Computed values

1. pristine (010) facet of Pnma NiSi (smallest lattice constant b), surface Si atom (bonded to 4 Ni and Si, and to C of the adsorbate; 0.2 Å above the adsorbate-free surface's top heavy atom) beside reacted AlMeCl2 (split into AlCl2 (on Ni and Si) and CH3 (on Si)), surface coverage 0.89 nm⁻²: r2SCAN+rVV10 (remark: the thin slab distorts; the surface is metastable, as it has a lower form; other products may be lower) shortest bond length Si-Ni 2.28 Å, longest bond length Si-Ni 2.48 Å, bond length Si-Si 2.54 Å, bond length Si-C (to the adsorbate) 1.89 Å